First-principles data

DFT (PBEsol) gives Lu2SbTe (Fd-3m) (on the lattice of Y2SbTe) a theoretical energy band gap of 0.00 eV.
DFT-LDA gives monoclinic CdBH$_5$ (#15) a theoretical energy band gap of 2.02 eV.
HSE06 hybrid DFT predicts that Cd3MgS3Te (Amm2) has a theoretical energy band gap of 0.34 eV.
evGW@r²SCAN gives monoclinic CuNCO (#11) (biaxially strained by +1.5% in the (001) plane, cell otherwise fixed) a theoretical energy band gap of 5.67 eV.